CuSnO2 (space group P4mm), -3.6% biaxial strain in the (001) plane, other dimensions held
functional: DFT (LDA)
density of states within about 0.2 eV of the Fermi level: 0.302 states/eV per atom
mean Fermi velocity: 4.322 10⁵ m/s

InAlO3 (space group R3c)
functional: DFT (PBEsol)
volume: 10.3 Å³/atom

CrB-type VB (space group Cmcm), -0.75% biaxial strain in the (001) plane
functional: WC
density of states within about 0.2 eV of the Fermi level: 0.298 states/eV per atom
mean Fermi velocity: 3.949 10⁵ m/s

Fe$_2$Ca$_2$OS$_2$F$_2$ (space group I4/mmm), on the lattice of Sr2Fe2OS2F2
functional: DFT (PBEsol)
remark: doubtful
magnetic moment: 0.81 μB/atom